| compound | case | method | remark | result |
|---|---|---|---|---|
| a-Si3N4 with 4.3 NH2/nm² and 4.3 NH/nm² | 3-hexyne adsorbed, 1.16 nm² of surface per supercell | transition-state theory on optB88-vdW//r2SCAN+rVV10 | not checked against measurements; one patch of a glass that a learned potential made; the slab has a lower form | Arrhenius desorption activation energy of the intact molecule at 250 °C 0.79 eV; log10 of the molecular desorption rate constant in s⁻¹ at 150 °C 7.5; log10 of the molecular desorption rate constant in s⁻¹ at 250 °C 9.3; log10 of the molecular desorption rate constant in s⁻¹ at 350 °C 10.5; log10 of the molecular desorption rate constant in s⁻¹ at 450 °C 11.4 |
| NH2-functionalized α-cristobalite SiO2(101) (4.9 groups nm⁻²) | aniline adsorbed, 1.63 nm² of surface per supercell | transition-state theory on ωB97M-V//r2SCAN+rVV10 | not checked against measurements; the slab has a lower form; the surface is metastable, as it has a lower form | Arrhenius desorption activation energy of the intact molecule at 250 °C 0.64 eV; log10 of the molecular desorption rate constant in s⁻¹ at 150 °C 9.4; log10 of the molecular desorption rate constant in s⁻¹ at 250 °C 10.9; log10 of the molecular desorption rate constant in s⁻¹ at 350 °C 11.8; log10 of the molecular desorption rate constant in s⁻¹ at 450 °C 12.5 |
| clean W(110) | MoCl5 adsorbed on a full inhibitor layer of pentanenitrile (bound by BuCN → C5H8N* + ½ H2; 2.7 per nm²), less one molecule per cell,, 1.48 nm² of surface per supercell | transition-state theory on optB88-vdW//r2SCAN+rVV10 | not checked against measurements; its electronic state is in doubt; with estimated vibrations | Arrhenius desorption activation energy of the intact molecule at 400 °C 4.19 eV; log10 of the molecular desorption rate constant in s⁻¹ at 250 °C -21.7; log10 of the molecular desorption rate constant in s⁻¹ at 400 °C -12.7; log10 of the molecular desorption rate constant in s⁻¹ at 550 °C -7.0 |
| bare Ru(0001) | bis(ethylcyclopentadienyl)ruthenium adsorbed on a full inhibitor layer of benzotriazole (bound by benzotriazole → C6H5N3*; 1.9 per nm²), 1.57 nm² cell | transition-state theory on rev-vdW-DF2//r2SCAN+rVV10 | not checked against measurements; with estimated vibrations | Arrhenius desorption activation energy of the intact molecule at 250 °C 0.84 eV; log10 of the molecular desorption rate constant in s⁻¹ at 150 °C 8.3; log10 of the molecular desorption rate constant in s⁻¹ at 250 °C 10.2; log10 of the molecular desorption rate constant in s⁻¹ at 350 °C 11.5 |
| a-HfO2 with an OH site density of 6.7 sites/nm² | H2O adsorbed on a full inhibitor layer of (dimethylamino)trimethylsilane (bound by SiMe3(NMe2) + H* → SiC3H9* + C2H7N; 2.5 per nm²), 1.19 nm² of surface per supercell | transition-state theory on optB88-vdW//r2SCAN+rVV10 | r2SCAN+rVV10 missed its lab check on layers' densities and losses; one patch of a glass that a learned potential made | Arrhenius desorption activation energy of the intact molecule at 250 °C 0.84 eV; log10 of the molecular desorption rate constant in s⁻¹ at 150 °C 6.5; log10 of the molecular desorption rate constant in s⁻¹ at 250 °C 8.4; log10 of the molecular desorption rate constant in s⁻¹ at 350 °C 9.7; log10 of the molecular desorption rate constant in s⁻¹ at 450 °C 10.6 |